Calculated properties

Compound  Case  Method  Result
gas-phase reaction BBrF$_{2}$ + HF → BF$_{3}$ + HBr  -  ωB97X-D3(BJ)  reacting B-Br bond length in reactant 1 1.90 angstrom; B-Br Mayer BO (reacting bond, reactant 1) 1.31; Hirshfeld charge of B in the first reactant 0.32 e; separation between the H and F atoms of the second reactant's reacting bond 0.93 angstrom; second-reactant Mayer bond order for the H–F bond that undergoes reaction 0.97
the reactant complex of the gas-phase ligand exchange BBr3 + Al(C2H5)3 → BBr2CH2CH3 + Al(C2H5)2Br  singlet  ωB97X-D3(BJ)  r(B–Br) of the scissile bond 2.01 angstrom; Mayer bond order of the B–Br bond broken in the reaction 1.13; r(Al–C) of the scissile bond 2.09 angstrom; Mayer bond order of the Al–C bond broken in the reaction 0.53; r(B–C) for the bond made in the reaction 1.65 angstrom; Mayer bond index of the B-C bond that the reaction creates 0.87
NbBr$_{5}$ + BCl$_{3}$ → NbBr$_{4}$Cl + BBrCl$_{2}$ ligand-exchange transition state in the gas phase  singlet path, step 2 of 2  ωB97X-D3(BJ)  r(B–Br) for the bond made in the reaction 1.99 angstrom; Mayer bond index of the B-Br bond that the reaction creates 0.99
BBr$_{3}$ + BCl$_{3}$ → BBr$_{2}$Cl + BBrCl$_{2}$ (gas-phase ligand exchange)  -  ωB97X-D3(BJ)  reacting B-Br bond length in reactant 1 1.89 angstrom; B-Br Mayer BO (reacting bond, reactant 1) 1.38; Hirshfeld charge of B in the first reactant 0.09 e; separation between the B and Cl atoms of the second reactant's reacting bond 1.74 angstrom; second-reactant Mayer bond order for the B–Cl bond that undergoes reaction 1.33; B Hirshfeld charge (reactant 2) 0.16 e